Simulation summary

bare Cu(111) vs. bare amorphous HfO₂, initial uptake of tetrakis(tert-butoxo)hafnium with no inhibitor, precursor at 10 Pa by transition-state theory on r2SCAN+rVV10 (no better than guessing on published processes) (remark: this method missed its lab check on sticking probabilities; first steps on ideal surfaces, not a film's selectivity; one patch of a glass that a learned potential made; the limits are for a further step that takes 1 s or no time; this approach missed its lab check on selectivity; uptake on bare HfO2 may be too high) → lower limit of log10 of the uptake rate on copper (111) over that on bare HfO₂ at 350 °C -3.9, upper estimate of the decadic logarithm of the uptake-rate ratio of Cu(111) to unterminated HfO₂ at 350 °C -0.2